{"compound": "Sr2CrN3", "space_group": "P-1", "method": "r2SCAN shifted to the HSE06 gap", "calculated onset above band gap [eV]": 0.12, "onset of direct absorption at 10 per μm [eV]": 2.36, "direct absorption at 589 nm [per μm]": 1.6, "efficiency of an ideal solar cell 0.5 μm thick by direct absorption [%]": 20.0}
{"compound": "BaAcPSe", "space_group": "R3m", "method": "r2SCAN+rVV10 shifted to the HSE06 gap", "calculated onset above band gap [eV]": 0.07, "onset of direct absorption at 10 per μm [eV]": 2.03, "direct absorption at 589 nm [per μm]": 11, "efficiency of an ideal solar cell 0.5 μm thick by direct absorption [%]": 27.9}
{"compound": "HoTeI", "space_group": "Pmmn", "method": "r2SCAN+rVV10 shifted to the HSE06 gap", "remark": "4f levels left out", "calculated onset above band gap [eV]": 0.82, "onset of direct absorption at 10 per μm [eV]": 3.00, "direct absorption at 589 nm [per μm]": 0.00, "efficiency of an ideal solar cell 0.5 μm thick by direct absorption [%]": 5.4}
{"compound": "KNaAuBi", "space_group": "P21/m", "method": "r2SCAN shifted to the HSE06 gap + spin-orbit coupling", "calculated onset above band gap [eV]": 0.23, "onset of direct absorption at 10 per μm [eV]": 1.13, "direct absorption at 589 nm [per μm]": 47, "efficiency of an ideal solar cell 0.5 μm thick by direct absorption [%]": 19.4}
{"compound": "In2SnTe4", "space_group": "I-4", "method": "r2SCAN+rVV10 shifted to the HSE06 gap", "calculated onset above band gap [eV]": 0.60, "onset of direct absorption at 10 per μm [eV]": 1.56, "direct absorption at 589 nm [per μm]": 14, "efficiency of an ideal solar cell 0.5 μm thick by direct absorption [%]": 14.0}
{"compound": "PbGeTe2", "space_group": "R-3m", "method": "r2SCAN shifted to the HSE06 gap + spin-orbit coupling", "calculated onset above band gap [eV]": 0.05, "onset of direct absorption at 10 per μm [eV]": 0.85, "direct absorption at 589 nm [per μm]": 130, "efficiency of an ideal solar cell 0.5 μm thick by direct absorption [%]": 4.2}
{"compound": "CsNaTlAs", "space_group": "Imm2", "method": "r2SCAN+rVV10 shifted to the HSE06 gap", "calculated onset above band gap [eV]": 0.15, "onset of direct absorption at 10 per μm [eV]": 1.46, "direct absorption at 589 nm [per μm]": 25, "efficiency of an ideal solar cell 0.5 μm thick by direct absorption [%]": 11.3}
{"compound": "ordered Sr0.75Ca0.25Po", "space_group": "Cmmm", "method": "r2SCAN+rVV10 shifted to the HSE06 gap", "calculated onset above band gap [eV]": 0.52, "onset of direct absorption at 10 per μm [eV]": 3.13, "direct absorption at 589 nm [per μm]": 0.00, "efficiency of an ideal solar cell 0.5 μm thick by direct absorption [%]": 7.0}
{"compound": "Rb3Fe2S4", "space_group": "Pnma", "method": "r2SCAN+rVV10 shifted to the HSE06 gap", "calculated onset above band gap [eV]": 0.03, "onset of direct absorption at 10 per μm [eV]": 2.57, "direct absorption at 589 nm [per μm]": 0.00, "efficiency of an ideal solar cell 0.5 μm thick by direct absorption [%]": 10.0}
{"compound": "BaMo(AsO4)2", "space_group": "P-3", "method": "r2SCAN+U shifted to the HSE06 gap", "calculated onset above band gap [eV]": 0.10, "onset of direct absorption at 10 per μm [eV]": 4.07, "direct absorption at 589 nm [per μm]": 0.00, "efficiency of an ideal solar cell 0.5 μm thick by direct absorption [%]": 4.6}
{"compound": "Ba4In2Te2Se5", "space_group": "P4/mbm", "method": "r2SCAN+rVV10 shifted to the HSE06 gap", "calculated onset above band gap [eV]": 0.29, "onset of direct absorption at 10 per μm [eV]": 3.20, "direct absorption at 589 nm [per μm]": 0.00, "efficiency of an ideal solar cell 0.5 μm thick by direct absorption [%]": 5.4}
{"compound": "PmSmY2N4", "space_group": "P2/m", "method": "r2SCAN shifted to the HSE06 gap", "remark": "4f levels left out", "calculated onset above band gap [eV]": 0.25, "onset of direct absorption at 10 per μm [eV]": 1.21, "direct absorption at 589 nm [per μm]": 22, "efficiency of an ideal solar cell 0.5 μm thick by direct absorption [%]": 22.1}
{"compound": "Ba2SrSb2", "space_group": "P21/c", "method": "r2SCAN+rVV10 shifted to the HSE06 gap", "calculated onset above band gap [eV]": 0.06, "onset of direct absorption at 10 per μm [eV]": 2.19, "direct absorption at 589 nm [per μm]": 7.3, "efficiency of an ideal solar cell 0.5 μm thick by direct absorption [%]": 24.6}
{"compound": "K2MnBr4Cl2", "space_group": "C2/m", "method": "r2SCAN+U+rVV10 shifted to the HSE06 gap", "calculated onset above band gap [eV]": 0.46, "onset of direct absorption at 10 per μm [eV]": 1.86, "direct absorption at 589 nm [per μm]": 24, "efficiency of an ideal solar cell 0.5 μm thick by direct absorption [%]": 19.7}
{"compound": "Rb3Sr2PaTe6", "space_group": "C2/m", "method": "r2SCAN+rVV10 shifted to the HSE06 gap", "calculated onset above band gap [eV]": 0.20, "onset of direct absorption at 10 per μm [eV]": 2.63, "direct absorption at 589 nm [per μm]": 0.00, "efficiency of an ideal solar cell 0.5 μm thick by direct absorption [%]": 12.4}
{"compound": "Sn2Sb2Te5", "space_group": "P-3m1", "method": "r2SCAN+rVV10 shifted to the HSE06 gap", "calculated onset above band gap [eV]": 0.10, "onset of direct absorption at 10 per μm [eV]": 0.90, "direct absorption at 589 nm [per μm]": 120, "efficiency of an ideal solar cell 0.5 μm thick by direct absorption [%]": 11.6}